DFT results

| compound | system | method | remark | result |
|---|---|---|---|---|
| isolated Ag atom on suspended defect-free single-layer 2H-MoS2, strained 4% biaxially in tension | as adsorbed, periodic sheet model with 81 atoms | r²SCAN+rVV10 | the spin state depends on the k-mesh | energy of the highest occupied state referenced to the atom-side vacuum level -4.72 eV; E_LUMO − E_vac (atom side) -4.61 eV |
| pristine Mo(110) | reaction Mo(cht)(CO)3 → Mo(cht)(CO)2* + CO* (Mo(cht)(CO)3 = tricarbonyl(cycloheptatriene)molybdenum) at a full inhibitor layer of butanethiol (bound by BuSH → C4H9S* + ½ H2; 5.9 per nm²), at a gas pressure of 10 Pa, in a 1.54 nm² simulation cell | transition-state theory on r²SCAN+rVV10 | not checked against measurements; from a constrained structure, not a true saddle; the inhibitors move aside, over an unknown barrier; the top may be a constrained point on the way into the layer; with estimated vibrations | log10 of the frequency factor for reaction of the adsorbed molecule in s⁻¹ at 250 °C 9.7; log10 of the rate constant from the adsorbed state in s⁻¹ at 250 °C -46.6 |
| La-doped wurtzite GaN with La on 33.3% of cation sites | zero external stress, random alloy modelled by one Ga32La16N48 SQS | HSE06 | not checked against measurements | static dielectric tensor component ε11 = ε22 at constant strain (3 ∥ c) 15.66; clamped static relative permittivity along the c axis 19.13 |
| gaseous MoO2Cl | name: chlorodioxomolybdenum | binary-encounter-Bethe (BEB) theory on Hartree-Fock orbitals with an ωB97M-V threshold | not checked against measurements; Hartree-Fock's electronic state may differ from DFT's | Maxwellian EII rate coefficient at kT_e = 2 eV 1.2e-16 m³/s; Maxwellian EII rate coefficient at kT_e = 3 eV 1.2e-15 m³/s; Maxwellian EII rate coefficient at kT_e = 5 eV 9e-15 m³/s; Maxwellian EII rate coefficient at kT_e = 10 eV 5.4e-14 m³/s |
| MoSi2 film grown by thermal ALD from sequential MoF6 and Si3H8 exposures, in that order, on Si-terminated tetragonal-phase MoSi2(112) | doses: 10 Pa for 2 s then 100 Pa for 10 s, with 5 s purges | a mean-field microkinetic model on optB88-vdW//rev-vdW-DF2 (worse than guessing on published processes) | this model missed its lab check; some by-products' volatility is assumed; saturation is unsure, as dense layers rebuild the surface; self-limited growth, off the film's composition; the amount may depend on the film's assumed reach | net growth per cycle of molybdenum at a deposition temperature of 200 °C 1.9 atoms/nm²; net growth per cycle of silicon at a deposition temperature of 200 °C 2.6 atoms/nm² |
| Sc(CH3CH(CH2)CH3)Cp2 adsorbed on Al/Sc-terminated Al3Sc(111) | - | optB88-vdW//rev-vdW-DF2 | the same calculation in rev-vdW-DF2 missed its lab check; a pose with a barely broken bond is lower; some starts fell apart, so it may be short-lived | ΔEf (vs. Sc(s), CH4(g), H2(g)) 10.44 eV |
| α-cristobalite SiO2(101) with 4.9 single silanols per nm² | band of the antisymmetric C-H stretch of CH3 bonded to N (the highest in wavenumber of 3 such; one mode per cell) at the reacting site after the step O-H* + Mo(NtBu)2(NMe2)2 → O-Mo(NtBu)2(NMe2)* + HNMe2, 1.6 nm² cell | r²SCAN+rVV10 | not checked against measurements; the product may have lower forms | infrared intensity per cell for polarization perpendicular to the surface 0.4 km/mol |
| single Ca adatom on a free-standing h-BN monolayer containing a single B vacancy | - | rev-vdW-DF2 on r²SCAN+rVV10 geometries | not checked against measurements; leaving the opening costs more | ΔE‡ for passage through the sheet, relative to the landing site 3.21 eV |